Simulation summary

gaseous GeHBr2, name: dibromogermyl radical by binary-encounter-Bethe (BEB) theory on G0W0 levels//ωB97X-D3(BJ) (remark: not checked against measurements) -> electron energy at the peak of the ionisation cross section 58 eV
cubic zinc monoselenide, As_Se, total magnetic moment 0 μB for q = +1 and 1 μB for q = 0 by r²SCAN (remark: one vibration describes it poorly; one charge would lose its carrier to a band; such values missed their lab check) -> energy of the effective phonon mode at charge +1, 1D configuration coordinate for the +1/0 transition 17 meV, S (q = 0, from the q = +1 geometry) 120, energy of the effective phonon mode at charge 0, 1D configuration coordinate for the +1/0 transition 19 meV
a-In-Zn-O (cation ratio In:Zn = 2:1), O atom (of a hydroxyl; neighbours In at 2.21 Å (which has 6 O), In at 2.30 Å (5 O), In at 2.37 Å (6 O); H at 0.970 Å; 0.97 Å from the defect) at interstitial H (charge +1; as a hydroxyl; nearest metals In at 2.6 Å, In at 2.6 Å, In at 2.9 Å, In at 3.4 Å and In at 3.5 Å), 1 eV line broadening, absolute energy scale set by the measured peak of ZnO by LAK with a full core hole on r2SCAN geometries (remark: not checked against measurements; a learned potential made the glass) -> maximum cross-section σ_max of the 1st of 2 O K-edge absorption peaks 1.73 Mb, O K-edge absorption cross section at the 2nd of 2 peaks 0.70 Mb
beta-trisilicon tetranitride, (O_N + Al_Si) complex, at the N site with 3 Si neighbors (average distance 1.73 Å), spin moment 0 μB in the 0 charge state and 1 μB in the -1 charge state by HSE (remark: one charge is never the lowest (negative U); one vibration describes it poorly; such values missed their lab check) -> S (q = 0, from the q = -1 geometry) 50, energy of the effective phonon mode at charge 0, 1D configuration coordinate for the 0/-1 transition 67 meV, energy of the effective phonon mode at charge -1, 1D configuration coordinate for the 0/-1 transition 38 meV, FWHM at 0 K of the luminescence from hole capture by a centre of charge -1 0.57 eV